First-principles data

DFT (r2SCAN) gives the (110) surface of MnNi$_{2}$Zn [Fm$\bar{3}$m] (8.0 Å thin film) (remark: doubtful) a spin polarization near E$_{F}$ of -21.71 %. DFT (r2SCAN) gives a (100) thin film of AgHfNb (approx. thickness 8 Å, Au instead of the outermost Ag) a work function Φ of 3.8 eV.